DFT results

Formula, Space group, Case, Theory, Remark, Result
first intermediate in the aqueous cleavage of the Si-O bond of Si(NH2)2(OH)-OSiH3 (a cluster model of silicon oxynitride) by HF with H3PO4, -, "3 further explicit waters, etchant at 1 mol/L, its parts already together, associative path; at this point: adduct", B3LYP-D4/C-PCM, -, Si-O distance (bond to the leaving group) 1.650 Å; Si-F distance (new bond) 1.725 Å; angle between the new bond and the bond to the leaving group 93 degrees
zinc-blende gallium(III) arsenide, -, "Tc substitutional on Ga, overall spin moment 1 μB when the defect charge is +1, 0 μB when it is 0", DD-r2SCAN, -, mass-weighted displacement ΔQ between the charge states (+1/0) 1.03 amu^½ Å; largest displacement of an atom between the charge states (+1/0) 0.04 Å
bare Al(111), -, "ordered monolayer of the phosphonic acid C11H26NO3P (R-PO(OH)2 → RPO3H* + ½ H2, R = 11-aminoundecyl), 4.84 molecules per nm², 1 per cell", rev-vdW-DF2, this kind of calculation missed its lab check; such tilts were far too large, tilt of the tails from the surface normal 35 degrees
low-density a-InGaZnO4 (ρ = 5.24 g/cm³), -, "O atom (bonded to 1 In, 1 Ga and 1 Zn; 3.37 Å from the defect) at an O vacancy holding one H (charge -1; as H on metal; the missing O was bonded to 1 In, 1 Ga and 1 Zn; nearest metals Ga at 1.5 Å, Zn at 1.7 Å, In at 2.3 Å, Zn at 3.0 Å and Zn at 3.3 Å)", LAK on r2SCAN geometries, "such values missed their lab check; a learned potential made the glass; it may ionize in a larger cell; metals trap two of the electrons, and in HSE06 such forms are almost never as stable as charge +1", quadrupole coupling C_Q of ¹⁷O 4.40 MHz
tetragonal strontium titanate, I4/mcm, "Re(Ti) center, charge +1, spin 1, about C1 symmetry, nucleus: O with 1 Ti at 1.91 Å, 1 Re at 2.00 Å and 2 Sr at 2.75 to 2.77 Å, 2.0 Å from the atom with the most spin", r2SCAN on HSE06 geometries, some of the distortion may be the host's own, quadrupole coupling eQVzz/h of ¹⁷O -2.78 MHz; net spin on the atom (in its Voronoi cell) 0.077 electrons
amorphous SiO2 with 4.1 OH per nm², -, "reaction O-SiH2Me* + H2O → O-SiHMe(OH)* + H2 (co-reactant's ligand exchange; following O-H* + SiH3Me → O-SiH2Me* + H2; the grafted Si is bonded to one O of the surface), 1.45 nm² cell", r2SCAN+rVV10, one patch of a glass that a learned potential made, zero-point correction to the activation barrier (from the adsorbed state) -0.09 eV; zero-point correction to the transition-state energy (relative to the separated reactants) 0.03 eV; zero-point correction to the adsorption energy before reaction 0.11 eV; zero-point correction to the reaction energy (from the separated reactants to the separated products) -0.10 eV
germanium (Ge), -, "Cu(Ge) center, at the measured lattice, charge 0, spin 1/2, about Cs symmetry, nucleus: Ge with 4 Ge at 2.45 to 2.46 Å, 3.99 Å from the atom with the most spin, mean of 2 alike", r2SCAN on HSE06 geometries, "probably depends on the cell's size; sensitive to the k-mesh; rough, as it's sensitive to the k-mesh; the isotropic part lacks core polarization", isotropic ⁷³Ge hyperfine coupling a -6.54 MHz; axial ⁷³Ge hyperfine coupling b (A∥ = a + 2b) -2.26 MHz
excess oxygen atom in a-Ru50Ti50, -, "average over structural realizations, tunnelling omitted", PBEsol + harmonic transition-state theory on rescaled r2SCAN geometries and vibrations, not checked against measurements; for H in metallic glasses such barriers are mostly above the measured ones; a learned potential made the glass; may be off by several orders of magnitude, log10 of the diffusivity in m²/s (25 °C) -36.1; log10 of the diffusivity in m²/s (100 °C) -30.2; log10 of the diffusivity in m²/s (400 °C) -19.7
"H2O* → OH* + H*, Rh(111), 2.5 Me-amd nm⁻² precoverage", -, "1.57 nm² cell, Me-amd: N,N'-dimethylacetamidinate", rev-vdW-DF2, this method missed its lab check on clean surfaces' barriers; it binds differently on the clean surface; the clean surface's cell may differ in width, "energy of the transition state less that on the clean surface, both relative to the gas -0.13 eV"
Os, P63/mmc, "N trapped at a vacancy, N next to 3 Os", r2SCAN, -, Bader charge of N -0.85 e; Bader volume of N 9.1 Å³
gallium nitride (GaN), -, "Mn(Ga)-H(i) complex, charge 0, spin 5/2, about C3v symmetry, nucleus: Ga with 4 N at 1.94 to 1.99 Å, 4.46 Å from the atom with the most spin", r2SCAN on HSE06 geometries, the isotropic part lacks core polarization; in a test radical the isotropic part was over 25% off the all-electron value, isotropic ⁶⁹Ga hyperfine coupling a 21.5 MHz; axial ⁶⁹Ga hyperfine coupling b (A∥ = a + 2b) 1.42 MHz
monoclinic gallium oxide, -, "Ge(Ga)-O(i) complex, charge 0, spin 1/2, on the Ga site with 4 O at a mean 1.84 Å, about C1 symmetry, nucleus: O with 1 Ge at 1.88 Å, 1 Ga at 1.99 Å and 1 O at 2.00 Å, part of the defect and with the most spin", DD-PBE0 on HSE06 geometries, this charge is never the stable one, isotropic ¹⁷O hyperfine coupling a -112 MHz; axial ¹⁷O hyperfine coupling b (A∥ = a + 2b) -99.9 MHz; quadrupole coupling eQVzz/h of ¹⁷O -9.93 MHz; net spin on the atom (in its Voronoi cell) 0.616 electrons
"RuO4* → RuO3* + O* on a RuSi(110) slab (CsCl type, Ru/Si-terminated) with a preadsorbed Si coverage of 14.4 nm⁻²", -, supercell area of 0.97 nm², harmonic transition-state theory on r2SCAN+rVV10//rev-vdW-DF2, "the same calculation in rev-vdW-DF2 missed its lab check on clean surfaces' barriers; the surface itself rearranges; the layer rearranges into a higher form than its reference, and a lower one may exist; it may split as it lands; the barrier may be far too high, as the top wasn't joined to the reactant; no saddle, as the path falls straight to the products; may be too fast, as any rise to the separated fragments isn't counted; further bonds break past the saddle", log10 of the forward rate constant in s⁻¹ (200 °C) 7.0; log10 of the forward rate constant in s⁻¹ (300 °C) 8.0; log10 of the forward rate constant in s⁻¹ (400 °C) 8.7
amorphous In-Ga-O with In:Ga = 1:2, -, "O atom (bonded to 1 In and 2 Ga; 3.84 Å from the defect) (the higher in coupling of 2 such) at an O vacancy (charge +2; the missing O was bonded to 1 In and 2 Ga; nearest metals Ga at 2.0 Å, Ga at 2.1 Å, In at 2.2 Å, Ga at 3.3 Å and Ga at 3.5 Å)", r2SCAN, such values missed their lab check; a learned potential made the glass, quadrupole coupling C_Q of ¹⁷O 4.12 MHz; field-gradient asymmetry η 0.48
the aqueous oxidation of the Ge-Si bond of GeH2F-SiH3 (a cluster model of SiGe) by HO2⁻, -, "3 further explicit waters, etchant at 1 mol/L, multistep oxidation", ωB97M-V/SMD//B3LYP-D4, this method missed its lab check, "Gibbs energy of the first intermediate relative to the separated reactants (adduct, 25 °C) 14.8 kJ/mol; Gibbs energy of the second intermediate relative to the separated reactants (with the bond whole, 25 °C) -8.4 kJ/mol; Gibbs energy of the third intermediate relative to the separated reactants (with the bond broken and nothing in its place, 25 °C) -9.8 kJ/mol; Gibbs energy of the fourth transition state relative to the separated reactants (Ge-O forms and O-O breaks, 25 °C) 19.9 kJ/mol; Gibbs energy of the product complex relative to the separated reactants (25 °C) -471.5 kJ/mol"
single Ni atom adsorbed on Mo(110) at a biaxial strain of −3%, -, -, RPBE, the same calculation in r2SCAN+rVV10 missed its lab check on metal adatoms, adsorption energy from the free atom (negative if bound) -4.103 eV
amorphous In-Ga-O with In:Ga = 1:1, -, "11 non-hydroxyl O atoms (those within 4 Å of the defect) at interstitial H (charge +1; as a hydroxyl; nearest metals In at 2.6 Å, In at 2.6 Å, In at 3.0 Å, In at 3.4 Å and In at 3.4 Å)", r2SCAN, "not checked against measurements; a learned potential made the glass; without the cell's charged background, about 0.2 eV higher per unit of positive charge", mean initial-state O 1s binding-energy shift (relative to the same atoms without the defect) 0.07 eV
reaction Ti(N(CH3)2)2Cl2* + SiH3* → Ti(N(CH3)2)2Cl* + SiH3Cl* on Si-terminated C49-TiSi2(021) (axes a < c < b), -, -, optB88-vdW//rev-vdW-DF2, the same calculation in rev-vdW-DF2 missed its lab check, activation barrier from the separately adsorbed reactants 1.07 eV
"fluorinated α-Al2O3(0001), with 10.2 F per nm²", -, "ligand transfer F* + BCl3 → Cl* + BFCl2, which hands Cl to a top Al atom (originally bonded to 2 O and 2 F), 1.37 nm² cell", transition-state theory on rev-vdW-DF2//r2SCAN+rVV10, r2SCAN+rVV10 missed its lab check on barriers; a lower path may exist; the starting site has a lower form, "log10 of the rate of crossing the barrier in s⁻¹ (from the gas at 1 Torr, per free site, 150 °C) 3.4; log10 of the rate of crossing the barrier in s⁻¹ (from the gas at 1 Torr, per free site, 250 °C) 3.0; log10 of the rate of crossing the barrier in s⁻¹ (from the gas at 1 Torr, per free site, 350 °C) 2.8"
diamond cubic Si, Fd-3m, "Zn on Si's site next to interstitial C, net spin 0 μB at charge 0 and 1 μB at charge -1, in a metastable form at charge -1", HISS, it has rearranged away from the named sites; the same atoms are lower as another defect; one charge would lose its carrier to a band, mass-weighted displacement ΔQ between the charge states (0/-1) 2.65 amu^½ Å; largest displacement of an atom between the charge states (0/-1) 0.27 Å
clean p(2×2)-reconstructed Si0.5Ge0.5(100) surface with asymmetric dimers, -, "C atom (bonded to H and 2 C; one of 5 alike) of intact adsorbed aniline, 0.82 nm⁻² coverage", r2SCAN on r2SCAN+rVV10 geometries, "one random arrangement of the alloy; less sure, as electrons probably drifted into a level that the hole pulls down", "Bader charge of C (with the core hole, counting its charge) -1.22 e; adsorbate's gain of Bader electrons with the core hole (which overstates the charge transfer) 0.26"
tetragonal titanium aluminide (TiAl), P4/mmm, L1_0 phase compressed along [110] with lateral and shear stresses relaxed, PBEsol, past the first instability in r2SCAN, true compressive stress (at 26% compressive strain) 115.3 GPa; true compressive stress (at 28% compressive strain) 141.6 GPa; true compressive stress (at 30% compressive strain) 173.0 GPa
boundary diffusion of Mo in hcp Ru along the (11-24)[1-100] symmetric tilt boundary, -, -, r2SCAN, this method missed its lab check, segregation energy from its most stable site in bulk Ru (negative if bound) -0.15 eV
the sublimation Ga2(C3H7S)6(s) → Ga2(C3H7S)6(g) (C3H7S has SMILES CC(C)[S-]), -, "molecular crystal, space group P-1, 1 formula unit per primitive cell, hypothetical packing copied from the Al analogue, an ordered model of a disordered crystal", rev-vdW-DF2, this method missed its lab check on differences between like compounds; this functional's sublimation energies depend on the pseudopotentials, sublimation enthalpy at 298 K 157.7 kJ/mol